First-principles data

Formula; Symmetry; Method; EFG tensor eigenvalue Vzz for Au [×10²¹ V/m²]; η of the EFG at Au; Modulus of the gold nuclear quadrupole coupling e²Qq/h [MHz]; Highest ν_NQR(Au) [MHz]
SmAuAs2; Pnma, No. 62; r2SCAN; 12.0; 0.08; 159; 79.4